Simulation summary

CaMg2Au2Al2 [R-3m]; DFT-r2SCAN; plasma frequency ωp: 5.77 eV; root-mean-square Fermi velocity: 8.57 ×10⁵ m/s; product of resistivity and mean free path: 13.1 ×10⁻¹⁶ Ω m²; lowest free-carrier plasma energy: 5.00 eV; maximum plasma energy ħω_p: 6.11 eV; resistivity × MFP along the best axis: 12.2 ×10⁻¹⁶ Ω m²
Ru4Bi3YO14 [R-3m]; DFT-r2SCAN; plasma frequency ωp: 1.55 eV; root-mean-square Fermi velocity: 2.09 ×10⁵ m/s; product of resistivity and mean free path: 46.1 ×10⁻¹⁶ Ω m²; lowest free-carrier plasma energy: 1.52 eV; maximum plasma energy ħω_p: 1.62 eV; resistivity × MFP along the best axis: 43.4 ×10⁻¹⁶ Ω m²
Zr2PN [P63/mmc]; DFT-r2SCAN; plasma frequency ωp: 2.93 eV; root-mean-square Fermi velocity: 6.07 ×10⁵ m/s; product of resistivity and mean free path: 36.3 ×10⁻¹⁶ Ω m²; lowest free-carrier plasma energy: 2.56 eV; maximum plasma energy ħω_p: 3.10 eV; resistivity × MFP along the best axis: 31.8 ×10⁻¹⁶ Ω m²
Bi2FeLa6 [P-62m]; r²SCAN+rVV10; plasma frequency ωp: 1.53 eV; root-mean-square Fermi velocity: 1.48 ×10⁵ m/s; product of resistivity and mean free path: 33.2 ×10⁻¹⁶ Ω m²; lowest free-carrier plasma energy: 1.50 eV; maximum plasma energy ħω_p: 1.59 eV; resistivity × MFP along the best axis: 31.1 ×10⁻¹⁶ Ω m²
PtTi2ZrN [P4/mmm]; DFT-r2SCAN; plasma frequency ωp: 3.61 eV; root-mean-square Fermi velocity: 3.51 ×10⁵ m/s; product of resistivity and mean free path: 15.4 ×10⁻¹⁶ Ω m²; lowest free-carrier plasma energy: 3.59 eV; maximum plasma energy ħω_p: 3.67 eV; resistivity × MFP along the best axis: 14.7 ×10⁻¹⁶ Ω m²
Sr2Pd5Cu2Sb [P4/mbm]; DFT-r2SCAN; plasma frequency ωp: 2.74 eV; root-mean-square Fermi velocity: 5.36 ×10⁵ m/s; product of resistivity and mean free path: 36.7 ×10⁻¹⁶ Ω m²; lowest free-carrier plasma energy: 2.36 eV; maximum plasma energy ħω_p: 3.38 eV; resistivity × MFP along the best axis: 26.7 ×10⁻¹⁶ Ω m²
Zn15Pt2Ca2 [R-3m]; DFT-r2SCAN; plasma frequency ωp: 4.09 eV; root-mean-square Fermi velocity: 6.38 ×10⁵ m/s; product of resistivity and mean free path: 20.2 ×10⁻¹⁶ Ω m²; lowest free-carrier plasma energy: 3.73 eV; maximum plasma energy ħω_p: 4.73 eV; resistivity × MFP along the best axis: 15.9 ×10⁻¹⁶ Ω m²
Y3Rh9Si2Bi3 [P-62m]; DFT-r2SCAN; plasma frequency ωp: 3.40 eV; root-mean-square Fermi velocity: 4.35 ×10⁵ m/s; product of resistivity and mean free path: 23.1 ×10⁻¹⁶ Ω m²; lowest free-carrier plasma energy: 1.38 eV; maximum plasma energy ħω_p: 5.56 eV; resistivity × MFP along the best axis: 9.34 ×10⁻¹⁶ Ω m²
Ag2ZnGa [Imm2]; DFT-r2SCAN; plasma frequency ωp: 8.08 eV; root-mean-square Fermi velocity: 12.9 ×10⁵ m/s; product of resistivity and mean free path: 10.1 ×10⁻¹⁶ Ω m²; lowest free-carrier plasma energy: 8.00 eV; maximum plasma energy ħω_p: 8.18 eV; resistivity × MFP along the best axis: 9.82 ×10⁻¹⁶ Ω m²
ordered Ba0.25Sr0.75Zn2 [P3m1]; DFT-r2SCAN; plasma frequency ωp: 3.61 eV; root-mean-square Fermi velocity: 4.70 ×10⁵ m/s; product of resistivity and mean free path: 19.2 ×10⁻¹⁶ Ω m²; lowest free-carrier plasma energy: 3.10 eV; maximum plasma energy ħω_p: 3.84 eV; resistivity × MFP along the best axis: 17.9 ×10⁻¹⁶ Ω m²
Sc4AsTe2Se [P2/m]; DFT-r2SCAN; plasma frequency ωp: 3.18 eV; root-mean-square Fermi velocity: 4.30 ×10⁵ m/s; product of resistivity and mean free path: 22.2 ×10⁻¹⁶ Ω m²; lowest free-carrier plasma energy: 2.26 eV; maximum plasma energy ħω_p: 3.65 eV; resistivity × MFP along the best axis: 17.3 ×10⁻¹⁶ Ω m²
La4GeAs2Te [P2/m]; r²SCAN+rVV10; plasma frequency ωp: 1.48 eV; root-mean-square Fermi velocity: 4.22 ×10⁵ m/s; product of resistivity and mean free path: 104 ×10⁻¹⁶ Ω m²; lowest free-carrier plasma energy: 1.24 eV; maximum plasma energy ħω_p: 1.58 eV; resistivity × MFP along the best axis: 82.8 ×10⁻¹⁶ Ω m²
SrMgIrGe2 [I-4m2]; DFT-r2SCAN; plasma frequency ωp: 3.74 eV; root-mean-square Fermi velocity: 4.15 ×10⁵ m/s; product of resistivity and mean free path: 16.0 ×10⁻¹⁶ Ω m²; lowest free-carrier plasma energy: 3.56 eV; maximum plasma energy ħω_p: 3.83 eV; resistivity × MFP along the best axis: 14.2 ×10⁻¹⁶ Ω m²
RhNiLa2Ge4 [Amm2]; DFT-r2SCAN; plasma frequency ωp: 4.22 eV; root-mean-square Fermi velocity: 5.36 ×10⁵ m/s; product of resistivity and mean free path: 15.6 ×10⁻¹⁶ Ω m²; lowest free-carrier plasma energy: 2.72 eV; maximum plasma energy ħω_p: 4.89 eV; resistivity × MFP along the best axis: 11.2 ×10⁻¹⁶ Ω m²
Zn8Ir [I4/mmm]; DFT-r2SCAN; plasma frequency ωp: 6.92 eV; root-mean-square Fermi velocity: 9.98 ×10⁵ m/s; product of resistivity and mean free path: 10.7 ×10⁻¹⁶ Ω m²; lowest free-carrier plasma energy: 6.81 eV; maximum plasma energy ħω_p: 7.12 eV; resistivity × MFP along the best axis: 9.95 ×10⁻¹⁶ Ω m²
Ti6MoRu [I4/mmm]; DFT-r2SCAN; plasma frequency ωp: 3.87 eV; root-mean-square Fermi velocity: 3.39 ×10⁵ m/s; product of resistivity and mean free path: 11.8 ×10⁻¹⁶ Ω m²; lowest free-carrier plasma energy: 2.63 eV; maximum plasma energy ħω_p: 4.36 eV; resistivity × MFP along the best axis: 9.50 ×10⁻¹⁶ Ω m²
CuTi2H2 [I4/mmm]; DFT-r2SCAN; plasma frequency ωp: 2.99 eV; root-mean-square Fermi velocity: 2.64 ×10⁵ m/s; product of resistivity and mean free path: 16.0 ×10⁻¹⁶ Ω m²; lowest free-carrier plasma energy: 2.21 eV; maximum plasma energy ħω_p: 3.31 eV; resistivity × MFP along the best axis: 13.1 ×10⁻¹⁶ Ω m²
SnGa7 [Fm-3m]; DFT-r2SCAN; plasma frequency ωp: 10.90 eV; root-mean-square Fermi velocity: 14.6 ×10⁵ m/s; product of resistivity and mean free path: 6.47 ×10⁻¹⁶ Ω m²
TlCa7Li2N2 [Cmmm]; DFT-r2SCAN; plasma frequency ωp: 3.12 eV; root-mean-square Fermi velocity: 4.40 ×10⁵ m/s; product of resistivity and mean free path: 24.2 ×10⁻¹⁶ Ω m²; lowest free-carrier plasma energy: 1.20 eV; maximum plasma energy ħω_p: 3.76 eV; resistivity × MFP along the best axis: 16.7 ×10⁻¹⁶ Ω m²
BaAu4Zn2 [I4/mmm]; DFT-r2SCAN; plasma frequency ωp: 4.64 eV; root-mean-square Fermi velocity: 8.14 ×10⁵ m/s; product of resistivity and mean free path: 20.2 ×10⁻¹⁶ Ω m²; lowest free-carrier plasma energy: 4.55 eV; maximum plasma energy ħω_p: 4.82 eV; resistivity × MFP along the best axis: 18.5 ×10⁻¹⁶ Ω m²
Y3GeSe2 [Immm]; DFT-r2SCAN; plasma frequency ωp: 3.98 eV; root-mean-square Fermi velocity: 7.41 ×10⁵ m/s; product of resistivity and mean free path: 23.4 ×10⁻¹⁶ Ω m²; lowest free-carrier plasma energy: 3.67 eV; maximum plasma energy ħω_p: 4.29 eV; resistivity × MFP along the best axis: 21.0 ×10⁻¹⁶ Ω m²
Ga6Fe6Mn [Immm]; DFT-r2SCAN; plasma frequency ωp: 3.51 eV; root-mean-square Fermi velocity: 4.48 ×10⁵ m/s; product of resistivity and mean free path: 21.3 ×10⁻¹⁶ Ω m²; lowest free-carrier plasma energy: 2.86 eV; maximum plasma energy ħω_p: 4.40 eV; resistivity × MFP along the best axis: 16.9 ×10⁻¹⁶ Ω m²
Ga12AgY3 [P4/mmm]; DFT-r2SCAN; plasma frequency ωp: 5.17 eV; root-mean-square Fermi velocity: 7.82 ×10⁵ m/s; product of resistivity and mean free path: 15.4 ×10⁻¹⁶ Ω m²; lowest free-carrier plasma energy: 3.80 eV; maximum plasma energy ħω_p: 5.73 eV; resistivity × MFP along the best axis: 12.9 ×10⁻¹⁶ Ω m²
Ir4Rh4Co [I4/mmm]; DFT-r2SCAN; plasma frequency ωp: 4.25 eV; root-mean-square Fermi velocity: 2.96 ×10⁵ m/s; product of resistivity and mean free path: 8.80 ×10⁻¹⁶ Ω m²; lowest free-carrier plasma energy: 4.03 eV; maximum plasma energy ħω_p: 4.65 eV; resistivity × MFP along the best axis: 7.24 ×10⁻¹⁶ Ω m²